First-principles data

Crystal; Symmetry; Case; Method; Remark; Result
orthorhombic Ba₄Nb₁₄O₂₃; Cmmm; neutral vacancy on the Nb sublattice, site 4j at 0 0.1 0.5, Nb-rich; DFT (r2SCAN); -; "formation energy of the unrelaxed defect 3.34 eV; total moment difference (final − initial) 0.0 μB"
monoclinic YAl₃O₆; C2/c; neutral vacancy on the O sublattice, site 8f at 0.14 -0.03 0.53, O-rich; DFT (r2SCAN); -; "formation energy of the unrelaxed defect 7.01 eV; total moment difference (final − initial) 0.0 μB"
hexagonal Zr₂Ni₁₂P₇; P6̄; neutral vacancy on the Ni sublattice, site 3k at 0.54 0.11 0.5, Ni-rich; DFT (r2SCAN); -; "formation energy of the unrelaxed defect 0.58 eV; total moment difference (final − initial) 0.0 μB"
delafossite AgRhO₂; R3̄m; neutral vacancy on the Rh sublattice, Rh-rich; DFT (r2SCAN); -; "formation energy of the unrelaxed defect 3.83 eV; total moment difference (final − initial) 3 μB"
Y3Pt4Ge6; P21/m; neutral Ge vacancy, site 2e at 0.38 0.25 0.5, Ge-rich; DFT (r2SCAN); -; "formation energy of the unrelaxed defect 1.00 eV; total moment difference (final − initial) 0.0 μB"
cubic palladium diarsenide; Pa3̄; neutral vacancy on the Pd sublattice, Pd-rich; DFT (r2SCAN); ends as As on Pd's site beside a vacancy of As; "formation energy of the unrelaxed defect 3.94 eV; total moment difference (final − initial) 0.0 μB"
monoclinic BiGa₂Al(BO₃)₄; C2; neutral vacancy on the Ga sublattice, Ga-rich; DFT (r2SCAN); -; "formation energy of the unrelaxed defect 11.38 eV; total moment difference (final − initial) 1 μB"
orthorhombic hafnium pentatelluride; Cmcm; neutral vacancy on the Te sublattice, site 8f at 0 0.43 0.65, Te-rich; r2SCAN+rVV10; -; formation energy of the unrelaxed defect 1.53 eV
cubic indium monotelluride; Fm3̄m; neutral vacancy on the Te sublattice, Te-rich; r2SCAN+rVV10; -; formation energy of the unrelaxed defect 1.88 eV
monoclinic Nd₂BC; C2/m; neutral vacancy on the C sublattice, C-rich; r2SCAN+rVV10; -; formation energy of the unrelaxed defect 1.77 eV
monoclinic LaY₃S₆; P2₁/m; neutral vacancy on the La sublattice, La-rich; DFT (r2SCAN); -; formation energy of the unrelaxed defect 10.06 eV
orthorhombic zinc orthostannate; Cmmm; neutral vacancy on the Zn sublattice, Zn-rich; DFT (r2SCAN); Another defect let the crystal relax to a form that is 15 meV per atom lower, so the crystal is unstable at 0 K, and these numbers are for the undistorted form; "formation energy of the unrelaxed defect 6.44 eV; total moment difference (final − initial) 0.1 μB"
orthorhombic Sr₂Al₆O₁₁; Pnnm; neutral vacancy on the O sublattice, site 8h at 0.0 0.65 0.32, O-rich; DFT (r2SCAN); -; "formation energy of the unrelaxed defect 6.82 eV; total moment difference (final − initial) 0.0 μB"
hexagonal LaPt₂B; P6₂22; neutral vacancy on the La sublattice, La-rich; DFT (r2SCAN); -; "formation energy of the unrelaxed defect 4.22 eV; total moment difference (final − initial) 0.0 μB"
tetragonal tantalum arsenide; I4₁md; neutral vacancy on the As sublattice, As-rich; DFT (r2SCAN); -; "formation energy of the unrelaxed defect 4.57 eV; total moment difference (final − initial) 0.0 μB"
rhombohedral Ca₃Cu₂Al₇; R3̄m; neutral vacancy on the Ca sublattice, site 6c at 0 0 0.14, Ca-rich; DFT (r2SCAN); -; "formation energy of the unrelaxed defect 2.43 eV; total moment difference (final − initial) 0.0 μB"
Gd2Si2O7; Pnma; neutral O vacancy, site 4c at 0.08 0.25 0.44, O-rich; DFT (r2SCAN); -; "formation energy of the unrelaxed defect 6.70 eV; total moment difference (final − initial) 0.0 μB"
1T-tantalum carbosulfide; -; neutral vacancy on the C sublattice, C-rich; r2SCAN+rVV10; -; formation energy of the unrelaxed defect 2.60 eV
L21 Pd₂ZrAl; -; neutral vacancy on the Zr sublattice, Zr-rich; DFT (r2SCAN); -; "formation energy of the unrelaxed defect 2.75 eV; total moment difference (final − initial) 0.0 μB"
monoclinic Y₇ScO₁₂; C2/c; neutral vacancy on the O sublattice, site 8f at 0.13 0.36 0.03, O-rich; DFT (r2SCAN); -; "formation energy of the unrelaxed defect 7.05 eV; total moment difference (final − initial) 0.0 μB"
ZrTaN; P4/nmm; neutral Zr vacancy, Zr-rich; DFT (r2SCAN); -; "formation energy of the unrelaxed defect 4.65 eV; total moment difference (final − initial) 0.0 μB"
monoclinic Na₂CuGaF₇; C2/c; neutral vacancy on the F sublattice, site 8f at 0.12 0.33 0.05, F-rich; DFT (r2SCAN); -; formation energy of the unrelaxed defect 4.23 eV
cubic Ca₃Ni₄Ga₄; I4̄3m; neutral vacancy on the Ca sublattice, Ca-rich; DFT (r2SCAN); -; "formation energy of the unrelaxed defect 2.65 eV; total moment difference (final − initial) 0.0 μB"
D022 VNi3; I4/mmm; neutral V vacancy, V-rich; DFT (r2SCAN); -; "formation energy of the unrelaxed defect 3.08 eV; total moment difference (final − initial) 0.0 μB"
hexagonal WCo₇; P6̄m2; neutral vacancy on the Co sublattice, site 3k at 0.83 0.17 0.5, Co-rich; DFT (r2SCAN); -; "formation energy of the unrelaxed defect 1.94 eV; total moment difference (final − initial) 0.2 μB"
NbNiTe5; Cmcm; neutral Ni vacancy, Ni-rich; r2SCAN+rVV10; -; "formation energy of the unrelaxed defect 1.65 eV; total moment difference (final − initial) 0.0 μB"
MgZn7Se8; F-43m; neutral Mg vacancy, Mg-rich; DFT (r2SCAN); -; formation energy of the unrelaxed defect 5.24 eV
Ba2AlSn2; C2/m; neutral Ba vacancy, site 4i at 0.09 0 0.41, Ba-rich; DFT (r2SCAN); -; formation energy of the unrelaxed defect 2.74 eV
Ca3Pd4As4; Immm; neutral As vacancy, site 4i at 0 0 0.45, As-rich; DFT (r2SCAN); -; "formation energy of the unrelaxed defect 2.35 eV; total moment difference (final − initial) 0.0 μB"
CuO; P42/mmc; neutral O vacancy, O-rich; DFT (r2SCAN); -; "formation energy of the unrelaxed defect 3.06 eV; total moment difference (final − initial) 2 μB"
SrPdF4; I4/mcm; neutral Pd vacancy, Pd-rich; DFT (r2SCAN); -; formation energy of the unrelaxed defect 4.63 eV
tetragonal beryllium diphosphide; P4₁2₁2; neutral vacancy on the P sublattice, site 8b at 0.01 0.98 0.63, P-rich; DFT (r2SCAN); -; "formation energy of the unrelaxed defect 3.59 eV; total moment difference (final − initial) 1 μB"